{"formula": "ordered MoSe₀.₅Te₁.₅", "sg": "P2/m", "case": "substitutional P impurity at the Se site, 1/4 substitution", "xc": "rVV10", "remark": "doubtful", "net μ_spin per cell [μB]": 0.294, "highest spin magnetic moment among all atomic sites [μB]": 0.042}
{"formula": "Ga4PAs3", "sg": "Pm", "case": "Te substituting for As (site 5 of 6), 1 in 12", "xc": "r²SCAN", "remark": "doubtful", "substitution energy [eV]": 1.40}
{"formula": "Al₃Ir", "sg": "Pnma", "xc": "WC", "near-Fermi-level density of states (DOS, window half-width ≈ 0.4 eV) [states/eV per atom]": 0.261}
{"formula": "CN₄NbTi₄", "sg": "R3̄m", "case": "neutral Ti vacancy (next to 3 C and 3 N), supercell size: 40 atoms, reference: pure elements", "xc": "r2SCAN+SOC", "remark": "doubtful: it includes the strain energy of another functional's geometry", "formation enthalpy [eV]": 5.30}
{"formula": "Al₆Co₅Cu", "sg": "Cmmm", "case": "neutral Co vacancy (site 2 of 3), supercell size: 36 atoms, reference: pure elements", "xc": "MS1", "remark": "doubtful: it includes the strain energy of another functional's geometry", "formation enthalpy [eV]": 1.76}
{"formula": "(112̄0)-oriented Al₂N₂Ti₃V surface", "sg": "P3m1", "case": "4.4 Å thick layer", "xc": "r²SCAN", "near-Fermi-level density of states (DOS, window half-width ≈ 0.2 eV) [states/eV per atom]": 0.528}
{"formula": "(010)-oriented AlCoCu₂ surface", "sg": "C2/m", "case": "4.0 Å thick layer", "xc": "r2SCAN+rVV10", "remark": "doubtful", "near-Fermi-level density of states (DOS, window half-width ≈ 0.2 eV) [states/eV per atom]": 0.390}
{"formula": "CuRuBr6", "sg": "C2/m", "case": "sheet, 2 layers", "xc": "HSE06+D3(BJ)", "theoretical Eg [eV]": 1.16}
{"formula": "Bi₂CuRb₅", "sg": "R3̄m", "xc": "PET-OMat-S+D3(BJ) (machine-learned potential)", "enthalpy of formation [eV atom⁻¹]": -0.24}
{"formula": "AsCrSb₄Zr₁₀", "sg": "C2", "xc": "AM05", "near-Fermi-level density of states (DOS, window half-width ≈ 0.4 eV) [states/eV per atom]": 0.872}
{"formula": "MoSSe₉V₄", "sg": "R3m", "xc": "rVV10", "a [Å]": 3.359, "c-axis lattice parameter [Å]": 95.14}
{"formula": "PSbSr₃", "sg": "Pmmn", "xc": "GGA-PBEsol", "V/N [Å³ per atom]": 33.3}